{"formula": "Si dangling bond back-bonded to three C atoms near the SiO2/4H-SiC(1-100) interface", "case": "0.4 Å into the 4H-SiC from interface 2, Fermi level at the VBM of 4H-SiC, against H2 molecules", "xc": "r2SCAN", "remark": "one site in one model; a nearby site is lower; a lower state of another sort isn't counted; not checked against measurements", "formation energy starting from the H-saturated site, charge state q = 0 [eV]": 1.46}
{"formula": "model 2 of the SiO2/Si(111) interface", "case": "Si dangling bond (backed by three Si, a centre of the Pb family) near the interface, 1.6 Å into the Si from interface 1, Fermi level at the VBM of Si, against H2 molecules", "xc": "HSE06", "remark": "one site in one model; not checked against measurements", "formation energy starting from the H-saturated site, charge state q = +1 [eV]": 1.14, "formation energy starting from the H-saturated site, charge state q = 0 [eV]": 1.21, "formation energy starting from the H-saturated site, charge state q = -1 [eV]": 2.14}